First-principles data

* amorphous SiO2 with a surface OH density of 4.1 nm⁻², surface O atom (bonded to H and Si, and to Ti of the adsorbate; 0.4 Å below the adsorbate-free surface's top heavy atom) beside intact adsorbed TiF4, θ = 0.69 nm⁻²: HSE06 ΔSCF on r²SCAN+rVV10 geometries (remark: its lab check passed, but had no case like this; one small patch, and a learned potential made the glass; the surface is metastable, as it has a lower form) O 1s binding energy (referenced to the vacuum level of the adsorbate-free surface, calibrated to one measured line) 539.57 eV, ΔE_B(O 1s) relative to the substrate line 1.40 eV